Simulation summary

Compound  Symmetry  Functional  Remark  Magnetic moment per atom [μB per atom]  experiment
Cl7 H3 N1 Sb1  R3  r2SCAN+D4  -  0.00  -
2H-cesium nickel trifluoride  -  r2SCAN+rVV10  the magnetic order is undecided  0.40  CsNiF3 (phase not stated): saturation moment per atom 0.12 μB (4.2 K, not the form ordering near 2.7 K)
Bi1 F4 K1  I4$_1$/amd  r²SCAN  -  0.00  -
LiBaBi  P-6m2  r2SCAN+rVV10  -  0.00  -
Ge1 Te2 Tl1  C2/c  r2SCAN+rVV10  -  0.00  -
Fe1 Mo1 O6 Pb2  Fm$\bar{3}$m  r2SCAN+rVV10  -  0.40  -
Cs2HgMnCl6  Fm-3m  r²SCAN  -  0.00  -
Br1 F2  C2  r2SCAN+rVV10  -  0.00  -
Ca1 O4 Sr1 Ti1  P4/nmm  r²SCAN  -  0.00  -
As1 I1 Mg2  R$\bar{3}$m  r²SCAN  -  0.00  -
Co1 Li1 O3 Sr1  P4/mmm  r2SCAN+U  -  0.09  -
Ag1 Au1 Br2 Cl2  P2$_1$/c  rev-vdW-DF2  -  0.00  -
As1 S1 Se1  I2$_1$2$_1$2$_1$  r²SCAN  -  0.00  -
SrCaRe2O6  Pmn21  r²SCAN  -  0.00  -
Mn4 Pd1 Zn1  P4/mmm  r²SCAN  -  0.00  -
Ba12 Cl5 F19  P$\bar{6}$2m  r²SCAN  -  0.00  -
Ge1 Mg1 Ra1 Te4  I$\bar{4}$  HSE06+D3  -  0.00  -
3R-gallium(II) selenide  -  r²SCAN  -  0.00  -
Fe(OH)$_3$ (iron(III) hydroxide)  Pc  r2SCAN+U+rVV10  -  0.00  -
NaBaAlF6  F-43m  r²SCAN  -  0.00  -
Br1 Cl1 Fe1  P6$_3$mc  r2SCAN+rVV10  -  0.00  -
Co3 Si2 Y1  P6/mmm  GGA-PBE  -  0.00  -
Ag1 Bi1 Cr4 O14  I4  GGA-PBE  -  0.00  -
Cu2BeZn  P4/mmm  r²SCAN  -  0.00  -
Mn2 O6 Ta1  Cmmm  r2SCAN+U  -  0.78  -
Cs2 H6 Mg1 Sr1  Fm$\bar{3}$m  r²SCAN  -  0.00  -
Ge1 Lu1 Rh1  Pnma  GGA-PBE  -  0.00  -
Rb4Cu5O10  C2/m  r²SCAN  -  0.05  -
Nb13 Sb3  Fm$\bar{3}$  GGA-PBE  -  0.00  -
Ag3 Mg2  P4$_2$/m  r²SCAN  -  0.00  -
I5 Pd1 Rb2  Cmmm  r²SCAN  -  0.00  -
Ba1 F1 Pb1 Pt1  P4/nmm  r²SCAN  -  0.00  -